DFT results

VNi₄Si₁₀ (R3̄m) by SevenNet-0 (machine-learned potential) => elastic constant C44 24.50 GPa
Sb₂SSeTe (R3m) by PET-MAD-S 1.6+D3(BJ) (machine-learned potential) => elastic constant C44 22.40 GPa, Poisson's ratio (Hill average) 0.269